Calculated properties

RPBE//rev-vdW-DF2 run on reaction Co(iPr-dad)2(g) + 2 SiH4(g) → CoSi2(s) + 4 CH3CHCH2(g) + 4 HCN(g) + 6 H2(g), iPr-dad: 1,4-diisopropyl-1,4-diazabutadiene (remark: this method missed its lab check, putting depositions too far uphill) finished: E_elec(products) − E_elec(reactants) = 4.08 eV, reaction free energy at 200 °C with each gas at 1 bar = -5.08 eV, reaction free energy at 300 °C with each gas at 1 bar = -6.75 eV, reaction free energy at 400 °C with each gas at 1 bar = -8.41 eV
LDA run on antipolar orthorhombic (Pbca) Hf0.5Zr0.5O2 with Ga on 6.25% of the cation sites and compensating vacancies on 1.56% of the O sites, clamped to the polar phase's (111) plane at +1% biaxial strain, in its own lowest orientation, one quasi-random Hf15Zr15Ga2O63 cell (remark: not checked against measurements) finished: ΔE vs. polar Pca21 film = -2.7 meV per formula unit
r²SCAN run on amorphous In2O3, O atom (bonded to 4 In; 3.94 Å from the defect) at an O vacancy (charge +2; the missing O was bonded to 4 In; nearest metals In at 2.1 Å, In at 2.2 Å, In at 2.9 Å, In at 3.0 Å and In at 3.9 Å) (remark: such values missed their lab check; a learned potential made the glass) finished: ¹⁷O quadrupolar coupling constant C_Q = -1.97 MHz, asymmetry parameter of the nuclear quadrupole interaction = 0.70
ωB97M-V/SMD//B3LYP-D4 with no outer waters run on Cd(C2H4O7P2)(H2O)4²⁻ (aq), distorted octahedral, singlet, ligand bound by 2 phosphoryl O, protonated at alcohol O; ligand, in any protonation state: 1-hydroxyethane-1,1-diphosphonate finished: E(HOMO) = -9.085 eV, ε_LUMO (orbital may be diffuse) = 0.599 eV, ΔG_solv (implicit solvent) = -1034.4 kJ/mol, dipole moment (origin at the center of mass) = 30.05 D
r2SCAN+rVV10 run on adsorbed SiH4 on the clean p(2×2)-reconstructed Si0.5Ge0.5(100) surface with buckled dimers, coverage 0.82 per nm², intact (remark: one random arrangement of the alloy) finished: surface deformation energy = 0.08 eV, E_def(adsorbate) = 0.10 eV, interaction energy of the strained adsorbate and surface in the distortion/interaction analysis = -0.62 eV, adsorption energy contribution from nonlocal vdW correlation = -0.19 eV, ΔE_ZPE on adsorption = 0.03 eV, highest harmonic ν̃ of the adsorbate = 2285 cm-1
HSE06 on r2SCAN+rVV10 geometries run on wurtzite MgO with 8 Be for Mg in 16 formula units, one quasi-random cell, stress-free (remark: not checked against measurements; the rock-salt cell is probably only metastable; the wurtzite cell's phonons weren't tested) finished: energy relative to the rock-salt phase = -172.6 meV per formula unit
ωB97M-V//ωB97X-D3(BJ) run on addition MoOCl3(g) + SiH4(g) → Mo(SiH3)(OH)Cl3(g) (remark: not checked against measurements) finished: ΔH of reaction at 298 K = 48.5 kJ/mol, reaction Gibbs free energy (T = 100 °C, p = 1 bar) = 102.0 kJ/mol, reaction Gibbs free energy (T = 200 °C, p = 1 bar) = 116.0 kJ/mol, reaction Gibbs free energy (T = 300 °C, p = 1 bar) = 129.5 kJ/mol, reaction Gibbs free energy (T = 400 °C, p = 1 bar) = 142.7 kJ/mol
GGA-PBEsol run on vacancy-compensated Ba-doped Pca2₁ HfO2, Ba on 3.12% of cation sites and vacancies on 1.56% of O sites, (111) film at +2% biaxial strain, one quasi-random Hf31BaO63 cell, uniform polarization reversal with oxygen crossing the cation planes, through Pbcm (remark: not checked against measurements) finished: switching barrier Eb = 166.8 meV per formula unit, energy offset of the reversed-polarization state from the starting state, without dopant migration = 1.6 meV per formula unit, spontaneous polarization Ps (half the switched charge along c) = 68.7 μC cm⁻²
r2SCAN+rVV10 run on slab model of the antipolar orthorhombic Pbca HfO2 (010) surface (free-standing, 6 cation layers), indexed on a 10.0 × 5.2 × 5.0 Å cell, at +1.5% biaxial strain, bare (remark: not checked against measurements) finished: average bond length d_avg of surface O coordinated to 2 metal atoms = 1.95 Å, average net atomic charge (Bader) of surface oxygen with 2 cation neighbors = -1.22 e, average bond length d_avg of surface O coordinated to 3 metal atoms = 2.09 Å, average net atomic charge (Bader) of surface oxygen with 3 cation neighbors = -1.33 e, average bond length d_avg of surface O coordinated to 4 metal atoms = 2.18 Å, average net atomic charge (Bader) of surface oxygen with 4 cation neighbors = -1.36 e
PBE0-D3(BJ)//ωB97X-D3(BJ) run on gas-phase dissociative electron attachment e⁻ + BH2(NHtBu) → BH(NHtBu) + H⁻ (remark: not checked against measurements) finished: thermodynamic threshold (T = 0 K) = 3.71 eV
optB88-vdW//rev-vdW-DF2 run on surface reaction RuO(CH3)F3(ads) + H(ads) → RuOF3(ads) + CH4(ads) on Ru(0001) (remark: the same calculation in rev-vdW-DF2 missed its lab check; a much lower path may exist; the saddle is mainly another motion than the bond's breaking) finished: barrier height from the separately adsorbed reactants = 1.09 eV
transition-state theory on optB88-vdW//r2SCAN+rVV10 run on amorphous Al2O3 with 7.2 OH per 100 Å² of surface, reaction O-H* + MoCl5 → O-MoCl4* + HCl at a full inhibitor layer of benzenethiol (bound by PhSH + OH* → C6H5S* + H2O; 2.7 per nm²), 1.11 nm² cell, gas at 10 Pa (remark: not checked against measurements; from a constrained structure, not a true saddle; one patch of a glass that a learned potential made; the slab has a lower form; with estimated vibrations) finished: log10 k_fwd (k_fwd in s⁻¹, adsorbed reactant) at 400 °C = 0.4